Crystal, Space group, Case, measured, Method, Result
KSr₂Cr₄P₄, P4/nmm, -, -, r2SCAN+rVV10, density 3.67 g/cm³; energy above competing phases 40 meV/atom; cohesive energy 3.80 eV/atom; states at Fermi level 0.57 per eV per atom
Ga14O20S, P-1, -, -, DFT (r2SCAN), density 5.82 g/cm³; energy above competing phases 30 meV/atom; cohesive energy 4.84 eV/atom
CdZn₂BeS₄, Pmn2₁, -, -, DFT (r2SCAN), density 4.08 g/cm³; energy above competing phases 16 meV/atom; cohesive energy 3.44 eV/atom
Pd20Rh4Te15, P1, no spin, -, DFT (r2SCAN), density 8.86 g/cm³; cohesive energy 3.84 eV/atom; states at Fermi level 0.437 per eV per atom
ThGe, P6₃/mmc, -, ThGe (Fm-3m): density = 9.17 g/cm³ (theoretical), DFT (r2SCAN), density 8.68 g/cm³; cohesive energy 5.53 eV/atom; states at Fermi level 0.636 per eV per atom
Hf₄Zr₂Sn₃N₄, P3m1, -, -, DFT (r2SCAN), density 10.50 g/cm³; energy above competing phases 102 meV/atom; states at Fermi level 0.31 per eV per atom
Sr7Mg5Si8O28, P1, -, -, MS2, density 3.59 g/cm³
La₃BiO₆, R-3, -, -, r2SCAN+rVV10, density 6.67 g/cm³; energy above competing phases 67 meV/atom; cohesive energy 6.33 eV/atom